{"formula": "AtBa2Bi", "sg": "R-3m", "xc": "r²SCAN+rVV10", "density-of-states mass of conduction electrons [m₀]": 0.98, "effective DOS N_c (T = 300 K) [per cm³]": 2.4e+19, "energy separation between the two lowest conduction bands [eV]": 1.46, "m_h* [m₀]": 1.9, "density of states effective mass of holes [m₀]": 3.9, "effective density of states in the valence band at 300 K [per cm³]": 1.9e+20}
{"formula": "Na2FeReO6", "sg": "R-3", "xc": "r²SCAN+U", "density-of-states mass of conduction electrons [m₀]": 5.0, "effective DOS N_c (T = 300 K) [per cm³]": 2.8e+20, "energy offset of the next same-spin conduction band [eV]": 0.01, "m_h* [m₀]": 3.2, "density of states effective mass of holes [m₀]": 6.2, "effective density of states in the valence band at 300 K [per cm³]": 3.8e+20}